Calculated properties

formula  space group  case  method  remark  result
ordered WVGe$_{1.5}$Si$_{2.5}$  P4mm  -  DFT (PBEsol)  without LO-TO splitting  highest zone-center phonon 403 cm⁻¹
GdYBi  I4/mmm  -  DFT (PBEsol)  -  computed band gap 0.00 eV
ZrAuZn$_4$  P6/mmm  +1.6% biaxial (11-20) strain at constant perpendicular cell length  r2SCAN+SOC  -  density of states within about 0.2 eV of the Fermi level 0.397 states/eV per atom
Mg$_2$PtAg  P4/mmm  -  optB88-vdW  -  volume 17.0 Å³ per atom
Cu$_3$AsO$_2$Se$_2$  C2  -  r2SCAN+D3(BJ)-ATM  -  density of states within about 0.2 eV of the Fermi level 0.578 states/eV per atom
HfAg$_5$  P4/mmm  (001) in-plane biaxial strain of +2%  DFT (PBEsol)  -  volume 17.5 Å³ per atom
CdZnSnSe4  I-4  -  DFT (r2SCAN)  -  volume 27.5 Å³ per atom
NaGeCl$_3$  R3c  -  DFT (PBEsol)  -  bulk modulus 8 GPa
ordered Hf$_{0.5}$Zr$_{0.25}$Ti$_{0.25}$N  Pmm2  -  SevenNet-0 (machine-learned potential)  -  formation energy -1.76 eV per atom
BaBi2O4  C2/m  at 1.5 GPa  HSE06+D3(BJ)  -  lowest optical phonon at the zone centre (negative if imaginary) 44.89 cm⁻¹
MgZn$_5$S$_5$Se  Cm  -  DFT (PBEsol)  -  volume 20.2 Å³ per atom
Sc$_4$Au$_4$CuAg$_3$  I4mm  -  DFT (PBEsol)  -  longitudinal speed of sound in a polycrystal 4.146 km/s; transverse speed of sound in a polycrystal 2.066 km/s; elastic Debye temperature 265.8 K
Pd$_3$In  Pm-3m  +1.5% biaxial (111) strain at constant perpendicular cell length  MACE-MPA-0 (machine-learned potential)  without LO-TO splitting  highest zone-center phonon 158 cm⁻¹
Sr$_2$ZnAl$_7$  P-4m2  -  DFT (PBEsol)  -  elastic constant C33 129.7 GPa; elastic constant C44 38.57 GPa; Poisson's ratio (Hill average) 0.238; longitudinal speed of sound in a polycrystal 5.652 km/s; transverse speed of sound in a polycrystal 3.314 km/s; elastic Debye temperature 394.3 K
YZr2Rh3  P4/mmm  -  MS-B86bl  -  volume 18.6 Å³ per atom
Cd2Cu5O7  R3m  -  MACE-MPA-0 (machine-learned potential)  -  lowest optical phonon at the zone centre (negative if imaginary) 13.72 cm⁻¹
MgLaCu2  Fm-3m  +3.6% biaxial strain in the (111) plane, other dimensions held  optB88-vdW  doubtful: the result may have an error that comes from the set-up or the analysis  lowest optical phonon at the zone centre (negative if imaginary) 59.31 cm⁻¹
SrCu$_3$Ag$_2$  P6/mmm  -  DFT (PBEsol)  -  volume 17.6 Å³ per atom
Mg$_2$TiCd  P4/mmm  -  DFT-LDA  not the ground state; doubtful  formation energy 0.03 eV per atom
SiTe  Cmc2$_1$  -  DFT-LDA  -  volume 27.0 Å³ per atom
Ba$_2$AgGa  R3m  -  DFT (PBEsol)  doubtful  mean Fermi velocity 2.949 10⁵ m/s
AgAl$_3$As$_2$Te$_2$  P-4m2  +1.6% biaxial (100) strain at constant perpendicular cell length  DFT (r2SCAN)  without LO-TO splitting  highest zone-center phonon 367 cm⁻¹
Ruddlesden-Popper Ba$_2$ZrO$_4$  -  (001) in-plane biaxial strain of -4.5%  SevenNet-l3i5+D3(BJ) (machine-learned potential)  without LO-TO splitting  highest zone-center phonon 677 cm⁻¹
Zr4NiRu  I422  -  MACE-MPA-0 (machine-learned potential)  -  bulk modulus 123 GPa
MgAgZn  I4mm  -  hybrid DFT (HSE06)  doubtful: it includes the strain energy of another functional's geometry  formation energy -0.14 eV per atom
Mo4Si2CN  P-3m1  -  DFT (PBEsol)  -  lowest optical phonon at the zone centre (negative if imaginary) 77.58 cm⁻¹
Cs3K2AuSb2  R-3m  +2.4% biaxial strain in the (0001) plane  DFT (PBEsol)  -  static dielectric constant 15.1
VWO$_5$  P4/n  -  HSE06+D3(BJ)  -  volume 13.2 Å³ per atom
Nb$_7$Au  P4/mmm  P = 4 GPa  DFT (r2SCAN)  without LO-TO splitting  highest zone-center phonon 250 cm⁻¹
TiPt$_2$  I4/mmm  -  MS-B86bl  -  formation energy -0.87 eV per atom
MgAuAgIn  F-43m  -  DFT (PBEsol)  without LO-TO splitting  highest zone-center phonon 209 cm⁻¹
CsRhTe2  R-3m  -  DFT (PBEsol)  -  bulk modulus 46 GPa